When the reaction Br(g) → Br(surface) on Mo(100) slab, initially bare, with Br surface coverage of 2.5 atoms per square nanometre (0.79 nm² slab cell) is calculated with r²SCAN+rVV10 (remark: this method missed its lab check; r2SCAN+rVV10's magnetism here may be an artefact), the mean reaction energy between zero coverage and this coverage is -4.45 eV. We ran DFT-PBEsol on the band of the O-H stretch of OH bonded to Al (one mode per cell) at the reacting site after the step O-H* + HfCl4 → O-HfCl3* + HCl on hydroxylated α-Al2O3(1-102), with 4.1 terminal OH and 4.1 bridging OH per nm² (1.2 nm² cell) (remark: not checked against measurements; the product may have lower forms; rough, from few k-points) and found that its per-cell infrared absorption intensity summed over x and y in the surface plane is 21 km/mol. We ran CCSD(T)//ωB97X-D3(BJ) on the gas-phase ion-pair formation e⁻ + PH(NMe2) → PH⁻ + NMe2⁺ (rearranged) + e⁻ (remark: not checked against measurements) and found that its thermochemical threshold at 0 K is 7.67 eV. We ran ωB97M-V/C-PCM//B3LYP-D4 on the aqueous cleavage of the Si-N bond of Si(NHSiH3)F2-NHSiH3 (a cluster model of silicon nitride) by HF2⁻ (3 further explicit waters, etchant at 1 mol/L, associative path) (remark: this method missed its lab check) and found that its ΔG(isolated reactants → TS3) at 25 °C with the Si-O bond forming in TS3 is 29.0 kJ mol⁻¹, its ΔG of adduct intermediate IM4 with respect to the separate reactants at 25 °C is 7.1 kJ mol⁻¹ and its free-energy change at 25 °C on going from the separated reactants to the fourth transition state (in which Si–N breaks and H is transferred) is 8.3 kJ mol⁻¹. We ran rev-vdW-DF2 on Mn_5/Si(100)-p(2×2), clean, asymmetric dimers (lowest-energy geometry found, no chemical reaction with the support) (remark: the same calculation in r2SCAN+rVV10 missed its lab check; an atom lies within the surface; includes a change of depth between the clusters; the flat form isn't level) and found that its binding energy relative to separate adsorbed clusters of 3 and 2 atoms (positive if bound) is 0.71 eV. We ran r²SCAN+rVV10 on the etch step *PdF + *F → PdF2(g) (the Pd is an adatom, and takes F from the terrace) on Pd(111) with its terrace covered by 3.8 F per nm² (1.05 nm² slab cell) (remark: not checked against measurements; r2SCAN+rVV10's magnetism here may be an artefact; the saddle may be that of another motion) and found that its barrier height is 0.00 eV and its barrier for the reverse step, starting from the adsorbed products is 0.77 eV. When CdSe (P63mc) (B4 structure, fully relaxed (pure) shear in the (0001)[2-1-10] system) is calculated with DFT-r2SCAN, the frequency of the softest non-translational phonon mode in a small supercell under 24.5% shear strain (negative values denote imaginary modes) is 0.55 THz. We ran DFT-r2SCAN on an O vacancy holding one H in amorphous SnO2 (charge 0, with H bonded to Sn at 1.78 Å, Sn at 2.04 Å, and 2.35 Å from the nearest O) (remark: a learned potential made the glass) and found that its Bader charge of H is -0.40 e. When the N primary knock-on atom (PKA) in BN (F-43m) (PKA bonded to 4 B, 184-atom supercell, 0 K, recoil along [-0.08 -1 -0.75], 33° from the direction to a bonded neighbor, impact parameter 0.4 Å relative to the N atom 2.5 Å ahead) is calculated with r²SCAN molecular dynamics, the peak displacement of the struck atom (11.9 eV recoil) is 0.83 Å, the peak displacement of the struck atom (17.2 eV recoil) is 1.06 Å, the peak displacement of the struck atom (20.6 eV recoil) is 1.23 Å, the peak displacement of the struck atom (24.8 eV recoil) is 2.13 Å, the peak displacement of the struck atom (29.7 eV recoil) is 2.48 Å and the peak displacement of the struck atom (32.6 eV recoil) is 2.68 Å. When vacant O site near the boundary between non-crystalline ZrO2 and non-crystalline Al2O3 (distance from interface 1 into the amorphous ZrO2: 0.6 Å) is calculated with DFT-HSE06 (remark: one site in one model; this method missed its lab check), the Fermi level above the amorphous ZrO2 VBM at which charge states +1 and 0 have equal formation energy is 4.02 eV. We ran r²SCAN molecular dynamics on one impact of a neutral 25 eV Ar atom on bare monoclinic ZrO2(-111) (incident along the normal, on a line that passes 0.79 Å from O 1.2 Å below the top and 1.61 Å from Zr 1.2 Å below the top, slab at 0 K, depths below the host's highest atom, negative above it) (remark: one trajectory, not a mean) and found that its projectile depth at 1.2 fs is -2.92 Å, its projectile depth at 7.1 fs is -2.27 Å, its projectile depth at 13 fs is -1.62 Å, its projectile depth at 18.9 fs is -0.98 Å, its projectile depth at 25 fs is -0.36 Å and its projectile depth at 31.7 fs is 0.16 Å. When an extra Sn atom in amorphous Ti38B25N37 (relaxed from the largest voids, mean over sites) is calculated with DFT-r2SCAN (remark: a learned potential made the glass), the Bader partial charge of tin at the transition state of the lowest-activation-energy hop is 0.15 e, the volume enclosed by the zero-flux surfaces around Sn at the lowest-barrier hop's saddle point is 22.3 Å^3, the μ(Sn) at the saddle point, lowest-barrier hop is 0 μB and the nearest-neighbor distance of Sn at the saddle point of the lowest-barrier hop is 2.27 Å. We ran r²SCAN with semicore states on an O atom (bonded to 2 Ga and 1 Zn at 1.83 to 2.01 Å) in non-crystalline Ga-Zn oxide of metal composition Ga:Zn = 2:1 (defect-free quenched configuration #5) (remark: such values missed their lab check; a learned potential made the glass) and found that its NQCC C_Q for ¹⁷O is 5.16 MHz. When the (C_O + Mg_Si) complex in α-quartz SiO2 (lowest-energy structure taken separately for each charge) is calculated with DFT-r2SCAN (remark: the spin is unsure; depends on the cell's size; its two charges lie on unlike sites or axes; not checked against measurements), the dε(0/-1)/dP, referenced to the VBM is 53 meV/GPa and the pressure derivative of the (0/-1) level depth below the conduction-band minimum is 40 meV/GPa. When Al(N(CH3)2)2(EtCp)* → Al(N(CH3)2)2* + EtCp* on the Al-terminated (10-11) surface of Ni2Al3 is calculated with optB88-vdW//rev-vdW-DF2 (remark: this method puts whole depositions too far uphill; an adsorbate's ring lies on the surface, and has nearly left its metal), the ΔE_r (each adsorbed species calculated separately) is -0.38 eV. When the (Be_In + Se_P) complex in cubic InP (F-43m) (lowest-energy structure taken separately for each charge) is calculated with DFT-r2SCAN, the defect relaxation volume for q = 0 is -17.4 Å^3, the slope of the defect formation energy versus biaxial strain in the (001) plane (tensile positive) for charge state 0 is 68 meV/%, the strain sensitivity of the defect formation energy under [110] uniaxial tensile stress, signed minimum over orientations (q = 0) is 28 meV/% and the rate of change of the formation energy with uniaxial-stress tensile strain along [110], q = 0, highest value over orientations is 39 meV/%. We ran LAK on r²SCAN geometries on a Ga atom (bonded to 4 O at 1.82 to 1.91 Å) in a-In–Ga–Zn–O with cation ratio In:Ga:Zn = 1:4:1 (defect-free quenched configuration #8) (remark: such values missed their lab check; a learned potential made the glass) and found that its ⁷¹Ga quadrupolar coupling constant C_Q is 15.3 MHz. We ran r²SCAN on rescaled PBEsol geometries on cleavage through a sheet of interstitial B in the (0001) plane of Co (P63/mmc) (4.78 B per nm² or 1 per 4 primitive cells of the plane, neutral cell, cut between atomic planes 1.98 Å apart) (remark: not checked against measurements) and found that its change in the work of rigid separation from the pure host value, per boron atom is 0.20 eV, its peak tensile stress in unrelaxed cleavage, approximated by the stress at PBEsol's peak-stress opening is 33.7 GPa and its peak traction change Δσ_max/σ_max,0 relative to the pure crystal (estimated at the PBEsol peak opening) is -3.0 %. When a neutral Ga atom on Si's site in H-covered 4H-SiC(11-20) (1.07 nm² cell) is calculated with r²SCAN+rVV10 (remark: charges from the smooth valence density), the Bader charge of the Ga atom (in the top atomic layer) is 1.18 e, the Bader charge of the Ga atom (in the second atomic layer) is 1.24 e, the Bader charge of the Ga atom (in the third atomic layer) is 1.24 e, the Bader charge of the Ga atom (in the fourth atomic layer) is 1.24 e, the Bader charge of the Ga atom (in the fifth atomic layer) is 1.24 e and the Bader charge of the Ga atom (in the top atomic layer, without that site's H) is 1.19 e. When the reaction Ni(Me-amd)2(g) + 2 Al(CH3)3(g) → Ni(s) + 2 Al(Me-amd)(CH3)2(g) + C2H6(g) (Me-amd: N,N'-dimethylacetamidinate) is calculated with ωB97M-V with measured sublimation enthalpies (remark: this method missed its lab check), the reaction enthalpy at 298 K is -4.80 eV. We ran LAK on r²SCAN geometries on an O atom (bonded to 4 Zn; 3.52 Å from the defect) at an O vacancy (charge +2; the missing O was bonded to 1 In and 3 Zn; nearest metals Zn at 2.2 Å, Zn at 2.2 Å, In at 2.6 Å, Zn at 2.6 Å and Zn at 3.5 Å) in amorphous In-Zn oxide (In:Zn = 1:3) (remark: such values missed their lab check; a learned potential made the glass) and found that its NQCC C_Q for ¹⁷O is 2.39 MHz. We ran optB88-vdW on rev-vdW-DF2 geometries on an ordered monolayer of the amine C12H27N (R-NH2 → RNH2*, R = dodecyl) on bare Au(111) (5.49 molecules per nm², 2 per cell) (remark: this kind of calculation missed its lab check; such changes were mostly too negative; noisy by about 0.05 eV; without the herringbone reconstruction; not every molecule is bonded to the surface) and found that its work function difference (coated minus uncoated) is -2.12 eV. When Ir(111) slab, initially bare, with O surface coverage of 7.9 atoms per square nanometre (0.76 nm² slab cell) is calculated with RPBE//r²SCAN+rVV10 (remark: r2SCAN+rVV10 missed its lab check on level shifts), the work function Φ is 5.73 eV and the work function change relative to the unmodified surface is 0.38 eV. We ran LAK on r²SCAN geometries on an O atom (bonded to 2 Ga and 1 Zn; 3.24 Å from the defect) at an O vacancy (charge +2; the missing O was bonded to 1 In, 1 Ga and 1 Zn; nearest metals Ga at 2.4 Å, In at 2.5 Å, Zn at 2.6 Å, Ga at 2.8 Å and Zn at 3.3 Å) in a-InGaZnO4 at a low density of 5.24 g/cm³ (remark: such values missed their lab check; a learned potential made the glass) and found that its NQCC C_Q for ¹⁷O is 5.13 MHz.